Calculated properties

| Formula | Space group | System | Functional | Result |
|---|---|---|---|---|
| Mn2 Sb1 Te5 V1 | #156 | - | PBE+D3(BJ) | volume 25 Å³/atom |
| ordered Ge0.125Si0.875 | #6 | substitutional tin impurity at the germanium site (Sn_Ge), 1/4 substitution | GLLB-SC | calculated widest gap near the Fermi level 0.552 eV; calculated gap between filled and empty levels 0.552 eV |